{"compound": "initially bare β-Si3N4(10-10), then modified (2 N replaced by 3 O: 6.0 per nm²)", "system": "recoil ejection of Si from the surface, kick along the outward normal to the Si atom, which has 4 Si-O bonds to the surface and lies 2.42 Å below the highest atom, 1.32 nm² cell at 0 K", "method": "DFT (r2SCAN)", "⟨d(Si-O)⟩ to the surface before the kick [Å]": 1.62, "atoms-in-molecules (AIM) charge on the kicked Si before the impulse [e]": 3.24, "avg. Bader charge (bonded O neighbors, pre-kick) [e]": -1.63}
{"compound": "reconstructed OH-terminated a-SiO2 surface", "system": "recoil ejection of Si(OH) from the surface, Si(OH) launched as a whole along the outward normal, its Si having 3 bonds to surface O and lying 1.69 Å below the outermost atom, 1.45 nm² surface cell, T = 0 K", "method": "DFT (r2SCAN)", "remark": "a learned potential made the glass", "⟨d(Si-O)⟩ to the surface before the kick [Å]": 1.63, "d(Si-O) within the group, prior to the kick [Å]": 1.62, "d(O-H) within the group, prior to the kick [Å]": 0.96, "Σq_Bader of the group before the kick [e]": 2.43, "atoms-in-molecules (AIM) charge on the kicked Si before the impulse [e]": 3.22, "avg. Bader charge (bonded O neighbors, pre-kick) [e]": -1.61}